Calculated properties

baddeleyite-type HfO2, vacancy–F complex (V_O–F_O), charge +1, on the O site with 4 Hf at 2.14 to 2.25 Å and the O site with 3 Hf at 2.04 to 2.14 Å, atom: Hf with 5 O at 2.04 to 2.19 Å and 1 F at 2.15 Å, 2.1 Å from the defect; r²SCAN ΔSCF (remark: such values missed their lab check, which had only other elements; the frozen core may make Hf's shifts 10 to 20% too large); Hf 4f core-level binding energy shift from the defect-free crystal -0.12 eV; initial-state component of the hafnium 4f XPS chemical shift, referenced to the defect-free host 0.28 eV; screening contribution to the Hf 4f binding-energy shift with respect to the pristine crystal -0.40 eV
a-HfO2 on a-SiO2, Hf atom (bonded to 6 O at 1.92 to 2.28 Å; 2.9 Å from the defect's centre; 0.4 Å into the amorphous HfO2 from the interface) at interstitial H (charge +1; 2.1 Å into the amorphous SiO2 from the interface) in a stack; r²SCAN ΔSCF on HSE06 geometries (remark: atoms' shifts narrowly missed their lab check; one small model of the interface; the frozen core made Hf's shifts 21% too large in test molecules); hafnium 4f binding energy minus its average over the interior of the amorphous HfO2 lacking the defect 0.51 eV